{"compound": "dehydrated amorphous SiO2 with strained, exposed Si and a free OH density of 1.4 nm⁻²", "system": "band of the symmetric C-H stretch of CH3 bonded to Si (3 modes per cell) at the reacting site after the step O-H* + SiMe3(NMe2) → O-SiMe3* + HNMe2, supercell cross-section 1.5 nm²", "method": "rev-vdW-DF2", "remark": "such values missed their lab check in r2SCAN+rVV10; one small patch, and a learned potential made the glass; the product may have lower forms", "harmonic freq. (intensity-weighted avg.) [1/cm]": 2936}
{"compound": "α-aluminum oxide", "system": "carbon–silicon defect pair (C_O–Si_Al), charge -3, C1 symmetry, local vibrational mode: the highest of 2, shared by the defect's C and Si", "method": "r2SCAN", "remark": "its lab check passed, but had no case like this", "harmonic vibrational wavenumber [1/cm]": 1126, "harmonic frequency with the defect's ²⁸Si replaced by ³⁰Si [1/cm]": 1120, "harmonic frequency with ¹³C substituted for ¹²C at the defect C atom [1/cm]": 1093}
{"compound": "2×1-reconstructed (100) face of silicon with each row consisting of identically oriented OH–Si–Si–H dimers", "system": "band of the rock of CH3 bonded to N (mixed with the rock of CH3 bonded to C; the lower in wavenumber of 2 such; 4 modes per cell) at the reacting site after the step O-H* + Hf(NEtMe)4 → O-Hf(NEtMe)3* + HNEtMe, supercell cross-section 1.2 nm²", "method": "rev-vdW-DF2", "remark": "the product may have lower forms", "harmonic freq. (intensity-weighted avg.) [1/cm]": 1099}
{"compound": "aminated monoclinic HfO2(001), with 3.8 bridging NH2 and 3.8 bridging OH per nm²", "system": "band of the scissor of NH2 bonded to two Hf (4 modes per cell), supercell cross-section 1.1 nm²", "method": "rev-vdW-DF2", "remark": "such values missed their lab check in r2SCAN+rVV10", "harmonic freq. (intensity-weighted avg.) [1/cm]": 1520}
{"compound": "β-phase Si3N4 (0001) surface with areal densities of 6.0 NH2/nm² and 6.0 NH/nm²", "system": "band of the scissor of NH2 bonded to Si (2 modes per cell) at the reacting site after the step N-H* + Si(nPr)Cl3 → N-Si(nPr)Cl2* + HCl, supercell cross-section 1.5 nm²", "method": "r2SCAN+rVV10", "remark": "such values missed their lab check in r2SCAN+rVV10; the product may have lower forms", "harmonic freq. (intensity-weighted avg.) [1/cm]": 1531, "harmonic wavenumber after deuteration (H → D) [1/cm]": 1142}